{"compound": "SnNaKS2", "space_group": "C2/m", "method": "r²SCAN + spin-orbit coupling", "spin splitting of the valence band [meV]": 0.00, "spin-splitting parameter α of the valence band [eV Å]": 0.00, "conduction-band spin splitting Δc [meV]": 0.00, "k-linear conduction-band spin-splitting coefficient [eV Å]": 0.00}
{"compound": "InBeF3", "space_group": "Pnma", "method": "r²SCAN + spin-orbit coupling", "spin splitting of the valence band [meV]": 0.00, "spin-splitting parameter α of the valence band [eV Å]": 0.00, "conduction-band spin splitting Δc [meV]": 0.00, "k-linear conduction-band spin-splitting coefficient [eV Å]": 0.00}